Calculated properties

Formula & Symmetry & System & Theory & Remark & Result \\
\hline
intermetallic CoNi₂Cu₄ & Immm, no. 71 & - & DFT-r2SCAN & - & density of states within about 0.4 eV of the Fermi energy 0.739 states/eV per atom; degree of spin polarisation around E_F -51.43 %; maximum spin magnetic moment on a single atom 1.973 μB \\
AlBaGaO₇Sb₂ & R3, no. 146 & - & SevenNet-0 (machine-learned potential) & - & bulk modulus B_0 53 GPa \\
intermetallic Nb₄Cu₃ & Cmmm, no. 65 & Mo dopant on a Nb site (Mo(Nb)) (15-fold site), 1 in 16 & PET-OMat-S (machine-learned potential) & - & energy of substitution 0.53 eV \\
MgSn2 & P-62m & In substituting for Mg, 1 in 12 & DFT-HSE06 & doubtful: it includes the strain energy of another functional's geometry & energy of substitution 0.14 eV \\